Fe(SCN)2 (C2/m) / HSE06 hybrid DFT / calculated min. direct gap: 2.97 eV
CuBiRbCl6 (No. 5) / r2SCAN+rVV10 / minimum Cu–Cl interatomic distance: 2.29 angstrom / minimum Bi–Cl interatomic distance: 2.62 angstrom / minimum Rb–Cl interatomic distance: 3.22 angstrom
VF5 (vanadium(V) fluoride) (No. 4) / r2SCAN+rVV10 / mean Bader atomic volume of vanadium: 5.9 Å³ / mean Bader atomic volume of fluorine: 14.0 Å³
ZrY (No. 57) / r2SCAN meta-GGA / N(EF): 0.89 per eV per atom
Cu3Rh4 (No. 139) / r2SCAN meta-GGA / lightness (L*): 88 / CIE a*: 0.00 / b* (CIELAB color): 2 / CIE 1976 a,b chroma: 2
PtCs2H4 (No. 136) / r2SCAN meta-GGA / hole effective mass in the ab plane: 24 m0 / m*h,∥c: 11 m0
InGeTaO6 (No. 163) / HSE06 hybrid DFT / calculated min. direct gap: 4.81 eV / calculated electronic band gap Eg with SOC included: 4.76 eV / calculated spin-orbit-corrected direct band-gap energy: 4.81 eV
SnInNi2 (No. 59) / r2SCAN meta-GGA / N(EF) with SOC: 0.48 per eV per atom
Ni3Sc4C5 (No. 12) / r2SCAN meta-GGA / plasma frequency: 2.26 eV / vF,rms: 2.62 ×10⁵ m/s / product of electrical resistivity ρ and carrier mean free path λ: 26.8 ×10⁻¹⁶ Ω m² / minimum plasma frequency: 1.65 eV / maximum plasma frequency: 2.80 eV / best-axis ρλ: 19.6 ×10⁻¹⁶ Ω m²
InPd3Sr2Sb4 (No. 115) / r2SCAN+rVV10 / partial DOS of Sr 4d states at EF per eV and Sr atom: 0.18 / partial DOS of Pd 4d states at EF per eV and Pd atom: 0.31 / partial DOS of In 5s states at EF per eV and In atom: 0.071 / partial DOS of In 5p states at EF per eV and In atom: 0.071 / partial DOS of Sb 5s states at EF per eV and Sb atom: 0.049 / partial DOS of Sb 5p states at EF per eV and Sb atom: 0.41
Sr2Pd3Au4 (Fmmm) / r2SCAN meta-GGA / N(EF) with SOC: 0.31 per eV per atom
La2ONAt (No. 12) / r2SCAN+rVV10 / Bader partial charge averaged over La sites: 1.90 e / Bader partial charge averaged over O sites: -1.36 e / Bader partial charge averaged over N sites: -1.72 e / Bader partial charge averaged over At sites: -0.73 e
C8H8CuF6N4Sb (P-1) / r2SCAN+rVV10 / m*h,∥c: 2.1 m0
Co2CrV3P6O24 (No. 1) / r2SCAN+U / principal EFG component Vzz at the Cr site: 0.61 ×10²¹ V/m² / Cr-site field-gradient asymmetry parameter: 0.35 / Cr NQCC (absolute value): 2.21 MHz / highest-frequency Cr NQR line: 1.13 MHz
RhScBi2O6 (No. 14) / r2SCAN shifted to the HSE06 gap+SOC / n (E ∥ c, λ = 589 nm): 2.73 / index of refraction for b-polarized light (589 nm): 2.74 / refractive index along a* (λ = 589 nm): 2.80
CeLa2Cs3Se6 (No. 12) / r2SCAN+rVV10 / E_form: -2.07 eV/atom
Nb3Hf2Si4 (No. 14) / r2SCAN meta-GGA / Bader partial charge averaged over Hf sites: 1.48 e / Bader partial charge averaged over Nb sites: 0.78 e / Bader partial charge averaged over Si sites: -1.32 e
Pa2CaSe6 (No. 12) / r2SCAN+rVV10 shifted to the HSE06 gap / n (λ = 589 nm, E nearly ⊥ ab): 2.68 / refractive index at 589 nm in a direction 5° from the a axis: 3.01 / index of refraction for b-polarized light (589 nm): 3.03
Zr2Ni2Cu (Immm) / r2SCAN meta-GGA / shortest Ni–Ni bond length: 2.37 angstrom / minimum Ni–Cu interatomic distance: 2.43 angstrom / minimum Zr–Ni interatomic distance: 2.62 angstrom
Ta2S3 (No. 182) / r2SCAN shifted to the HSE06 gap / no(589 nm): 4.58 / n (E ∥ c, λ = 589 nm): 4.17
GaAu2Ba (No. 59) / r2SCAN meta-GGA / Ga NQCC (absolute value): 7.30 MHz / highest-frequency Ga NQR line: 4.17 MHz
ZrLiCsSe3 (No. 11) / r2SCAN+rVV10 / electron band mass: 0.96 m0
SrCaRu2Si4 (Pm) / r2SCAN meta-GGA / N(EF): 0.38 per eV per atom
LaRbPo2 (No. 166) / r2SCAN+rVV10 / valence-band separation Ev1 − Ev2: 0.00 eV